Simulation summary

With HISS, we obtain for Sn on Ga's site next to a vacancy of Zn in InGaZnO4 (space group P2/m) (with its cations ordered, net spin 1 μB at charge +2 and 0 μB at charge +1) (remark: one charge is never the lowest (negative U)) a mass-weighted atomic displacement between the relaxed +2 and +1 charge states of 3.16 amu^½ Å and a ΔR_max between charge states +2 and +1 of 0.26 Å.

Calculations on interstitial H near the Al2SiO5/GaN(0001) interface (2.8 Å into the amorphous Al2SiO5 from interface 2, the N face, (000-1), of GaN against Al2SiO5, bonded to 1 O at charge +1, bonded to 1 Al at charge -1) with HSE06 hybrid DFT (remark: one site in one model; not converged with the cell's size; its depth differs with its charge; this method missed its lab check; includes rebonding) yield a ΔQ between the relaxed geometries of charge states +1 and -1 of 18.5 amu^½ Å.

With DD-r²SCAN, we obtain for the point defect Ag_Ti in antiferrodistortive strontium titanium trioxide (net spin 2 μB at charge -1 and 1 μB at charge -2) (remark: depends on the cell's size; may include a distortion of the host itself) a mass-weighted atomic displacement between the relaxed -1 and -2 charge states of 4.09 amu^½ Å and a ΔR_max between charge states -1 and -2 of 0.26 Å.

With HSE06 hybrid DFT, we obtain for the point defect Pt_Si in 3C-carborundum (space group F-43m) (net spin 0 μB at charge +2 and 1 μB at charge +1) (remark: the same atoms are lower as another defect) a mass-weighted atomic displacement between the relaxed +2 and +1 charge states of 0.75 amu^½ Å and a ΔR_max between charge states +2 and +1 of 0.06 Å.

With DD-r²SCAN, we obtain for a vacancy of O next to interstitial H in HfZrO4 (space group Pc) (on the O site with 2 Hf + 2 Zr neighbours at a mean 2.19 Å, net spin 1 μB at charge 0 and 0 μB at charge -1, in a metastable form at charge 0) (remark: one charge is never the lowest (negative U)) a mass-weighted atomic displacement between the relaxed 0 and -1 charge states of 2.59 amu^½ Å and a ΔR_max between charge states 0 and -1 of 0.70 Å.

Calculations on N-on-O substitution near the SiO2/polar GaN interfaces (6.0 Å into the amorphous SiO2 from interface 2, the N face, (000-1), of GaN against SiO2, at a site bonded to 2 Si) with HSE06 hybrid DFT (remark: one site in one model; includes a wider rearrangement of the stack; not converged with the cell's size; this method missed its lab check; includes rebonding) yield a ΔQ between the relaxed geometries of charge states +2 and 0 of 15.7 amu^½ Å.

With HSE06 hybrid DFT, we obtain for an In vacancy near the interface of Al2O3 on As-terminated In0.5Ga0.5As(001) (5.4 Å into the In0.5Ga0.5As from interface 2, the lower As-terminated (001) face of In0.5Ga0.5As against Al2O3, at a site bonded to 4 As) (remark: one site in one model; one charge is only metastable; this method missed its lab check; includes rebonding) a ΔQ between the relaxed geometries of charge states -1 and -3 of 16.6 amu^½ Å.

Calculations on the point defect Ti_Al in zinc blende aluminium arsenide (space group F-43m) (net spin 1 μB at charge 0 and 2 μB at charge -1) with r2SCAN meta-GGA yield a mass-weighted atomic displacement between the relaxed 0 and -1 charge states of 1.07 amu^½ Å and a ΔR_max between charge states 0 and -1 of 0.04 Å.

Calculations on the (V_In + Sn_In) complex in bixbyite diindium trioxide (space group Ia-3) (on the In site with 6 O neighbours at a mean 2.18 Å and the In site with 6 O neighbours at a mean 2.19 Å, net spin 1 μB at charge +1 and 0 μB at charge 0) with HISS (remark: one charge is never the lowest (negative U)) yield a mass-weighted atomic displacement between the relaxed +1 and 0 charge states of 3.45 amu^½ Å and a ΔR_max between charge states +1 and 0 of 0.14 Å.

Calculations on a P vacancy near the Al2O3/InP(001) (In-terminated) interface (4.9 Å into the InP from interface 2, the lower cation-terminated (001) face of InP against Al2O3, at a site bonded to 4 In) with HSE06 hybrid DFT (remark: one site in one model; this method missed its lab check; includes rebonding) yield a ΔQ between the relaxed geometries of charge states +1 and -1 of 18.9 amu^½ Å.

With r2SCAN meta-GGA, we obtain for the (O_i + O_i) complex in β-trisilicon tetranitride (net spin 0 μB at charge 0 and 1 μB at charge -1, in a metastable form at charge -1) a mass-weighted atomic displacement between the relaxed 0 and -1 charge states of 2.79 amu^½ Å and a ΔR_max between charge states 0 and -1 of 0.44 Å.

Calculations on the (V_O + N_O) complex in sapphire (aluminum(III) oxide) (net spin 0 μB at charge +1 and 1 μB at charge 0) with r2SCAN meta-GGA yield a mass-weighted atomic displacement between the relaxed +1 and 0 charge states of 1.86 amu^½ Å and a ΔR_max between charge states +1 and 0 of 0.20 Å.

With r2SCAN meta-GGA, we obtain for the (Li_Ga + B_Ga) complex in wurtzite gallium mononitride (space group P63mc) (net spin 1 μB at charge -1 and 0 μB at charge -2) a mass-weighted atomic displacement between the relaxed -1 and -2 charge states of 1.49 amu^½ Å and a ΔR_max between charge states -1 and -2 of 0.22 Å.

With HSE06 hybrid DFT, we obtain for Ga-on-Si substitution near the SiO2/polar Al0.25Ga0.75N interfaces (2.0 Å into the amorphous SiO2 from interface 2, the N face, (000-1), of Al0.25Ga0.75N against SiO2, at a site bonded to 1 N + 3 O) (remark: one site in one model; one charge is only metastable; not converged with the cell's size; a broken-symmetry spin state; this method missed its lab check; includes rebonding) a ΔQ between the relaxed geometries of charge states +1 and 0 of 19.9 amu^½ Å.

Calculations on the (V_O + N_O) complex in monoclinic hafnium(IV) oxide (space group P21/c) (on the O site with 3 Hf neighbours at a mean 2.08 Å and the O site with 3 Hf neighbours at a mean 2.08 Å, net spin 0 μB at charge +3 and 1 μB at charge +2, in a metastable form at charge +2) with r2SCAN meta-GGA (remark: one charge is never the lowest (negative U)) yield a mass-weighted atomic displacement between the relaxed +3 and +2 charge states of 3.57 amu^½ Å and a ΔR_max between charge states +3 and +2 of 0.21 Å.

With HSE06 hybrid DFT, we obtain for V_O near the orthorhombic Hf0.5Zr0.5O2(100)/amorphous Al2O3 interface (5.1 Å into the amorphous Al2O3 from interface 1, at a site bonded to 3 Al) (remark: one site in one model; a nearby site is lower; a lower state of another sort isn't counted; a lower structure may be missing; this method missed its lab check; includes rebonding) a ΔQ between the relaxed geometries of charge states +2 and 0 of 9.9 amu^½ Å.

Calculations on vanadium (V, which isn't a vacancy) on Si's site in Si2N2O (space group Cmc21) (net spin 2 μB at charge -1 and 3 μB at charge -2) with HISS yield a mass-weighted atomic displacement between the relaxed -1 and -2 charge states of 2.20 amu^½ Å and a ΔR_max between charge states -1 and -2 of 0.35 Å.

Calculations on an oxygen vacancy close to the interface between nitrided SiO2 and Si(001) (1.1 Å into the amorphous SiO2 from interface 1, at a site bonded to 2 Si) with HSE06 hybrid DFT (remark: one site in one model; one charge is only metastable; this method missed its lab check; includes rebonding) yield a ΔQ between the relaxed geometries of charge states +2 and 0 of 13.4 amu^½ Å.

With r2SCAN meta-GGA, we obtain for the point defect P_O in beta-gallium sesquioxide (space group C2/m) (on the O site with 4 Ga neighbours at a mean 2.01 Å, and after taking an electron on the O site with 3 Ga neighbours at a mean 1.87 Å, net spin 0 μB at charge +7 and 1 μB at charge +6) (remark: it has rearranged away from the named sites; the same atoms are lower as another defect; one charge is never the lowest (negative U); an unsure charge correction) a mass-weighted atomic displacement between the relaxed +7 and +6 charge states of 13.87 amu^½ Å and a ΔR_max between charge states +7 and +6 of 1.80 Å.

With DD-r²SCAN, we obtain for Fe on Hf's site in HfSiO4 (space group I41/amd) (net spin 7 μB at charge +1 and 6 μB at charge 0, in a metastable form at charge +1) (remark: the spin is unsure) a mass-weighted atomic displacement between the relaxed +1 and 0 charge states of 3.12 amu^½ Å and a ΔR_max between charge states +1 and 0 of 0.20 Å.

With HSE06 hybrid DFT, we obtain for arsenic vacancy near the HfO2/GaAs(110) interface (0.9 Å into the GaAs from interface 1, the upper (110) face of GaAs against HfO2, at a site bonded to 3 Ga + 1 Hf) (remark: one site in one model; includes a wider rearrangement of the stack; not converged with the cell's size; this method missed its lab check; includes rebonding) a ΔQ between the relaxed geometries of charge states +1 and -1 of 20.3 amu^½ Å.

Calculations on the point defect N_O in bixbyite yttrium sesquioxide (net spin 1 μB at charge +4 and 2 μB at charge +3, in a metastable form at charge +3) with r2SCAN meta-GGA (remark: it has rearranged away from the named sites; one charge is never the lowest (negative U); a lower electronic state was found) yield a mass-weighted atomic displacement between the relaxed +4 and +3 charge states of 2.75 amu^½ Å and a ΔR_max between charge states +4 and +3 of 0.16 Å.

With DD-r²SCAN, we obtain for the point defect Ir_Al in wurtzite aluminium nitride (space group P63mc) (net spin 1 μB at charge +1 and 2 μB at charge 0) a mass-weighted atomic displacement between the relaxed +1 and 0 charge states of 1.40 amu^½ Å and a ΔR_max between charge states +1 and 0 of 0.12 Å.

Calculations on the point defect C_O in hexagonal lanthanum sesquioxide (space group P-3m1) (net spin 1 μB at charge +5 and 0 μB at charge +4, in a metastable form at charge +5) with DD-r²SCAN (remark: it has rearranged away from the named sites; one charge is never the lowest (negative U); an unsure charge correction) yield a mass-weighted atomic displacement between the relaxed +5 and +4 charge states of 3.42 amu^½ Å and a ΔR_max between charge states +5 and +4 of 0.20 Å.

Calculations on a near-interfacial H_i defect in the a-Al2O3/single-layer MoS2 heterostructure (0.4 Å into the monolayer MoS2 from interface 1, bonded to 1 O at charge +1, bonded to 1 S at charge -1) with HSE06+D3(BJ) (remark: one site in one model; one charge is only metastable; its depth differs with its charge; this method missed its lab check; includes rebonding) yield a ΔQ between the relaxed geometries of charge states +1 and -1 of 7.8 amu^½ Å.

Calculations on the (Co_i + Zn_Si) complex in diamond cubic elemental silicon (net spin 0 μB at charge +1 and 1 μB at charge 0) with HSE06 hybrid DFT (remark: may be a broken-symmetry spin state; the spin is unsure) yield a mass-weighted atomic displacement between the relaxed +1 and 0 charge states of 1.47 amu^½ Å and a ΔR_max between charge states +1 and 0 of 0.11 Å.

Calculations on the point defect Al_B in h-boron nitride (net spin 0 μB at charge 0 and 1 μB at charge -1) with HSE06 hybrid DFT (remark: one charge is never the lowest (negative U)) yield a mass-weighted atomic displacement between the relaxed 0 and -1 charge states of 5.55 amu^½ Å and a ΔR_max between charge states 0 and -1 of 0.62 Å.

With HSE06 hybrid DFT, we obtain for substitutional Zn on an Hf site near the amorphous HfO2/amorphous InGa3Zn2O8 interface (2.5 Å into the amorphous HfO2 from interface 2, at a site bonded to 6 O) (remark: one site in one model; a metastable level; includes a wider rearrangement of the stack; involves a charge at which the stack's own anions bond to each other; this method missed its lab check; includes rebonding) a ΔQ between the relaxed geometries of charge states +2 and +1 of 16.8 amu^½ Å.

Calculations on the point defect Cd_Sn in cassiterite (tin(IV) oxide) (net spin 3 μB at charge +1 and 2 μB at charge 0, in a metastable form at charge 0) with HISS yield a mass-weighted atomic displacement between the relaxed +1 and 0 charge states of 1.28 amu^½ Å and a ΔR_max between charge states +1 and 0 of 0.08 Å.

With DD-r²SCAN, we obtain for the point defect Zn_Zr in monoclinic zirconium(IV) oxide (space group P21/c) (net spin 1 μB at charge -1 and 0 μB at charge -2) (remark: one charge is never the lowest (negative U)) a mass-weighted atomic displacement between the relaxed -1 and -2 charge states of 3.07 amu^½ Å and a ΔR_max between charge states -1 and -2 of 0.24 Å.

Calculations on substitutional N on an O site near the amorphous Al2O3/amorphous InGaZn4O7 interface (6.4 Å into the amorphous InGaZn4O7 from interface 1, at a site bonded to 1 Ga + 1 In + 2 Zn) with HSE06 hybrid DFT (remark: one site in one model; a nearby site is lower; a lower state of another sort isn't counted; includes a wider rearrangement of the stack; not converged with the cell's size; this method missed its lab check; includes rebonding) yield a ΔQ between the relaxed geometries of charge states +5 and +2 of 27.0 amu^½ Å.

With HISS, we obtain for the point defect Ni_Ti in anatase titanium(IV) oxide (space group I41/amd) (net spin 0 μB at charge 0 and 1 μB at charge -1) (remark: the same atoms are lower as another defect) a mass-weighted atomic displacement between the relaxed 0 and -1 charge states of 1.41 amu^½ Å and a ΔR_max between charge states 0 and -1 of 0.11 Å.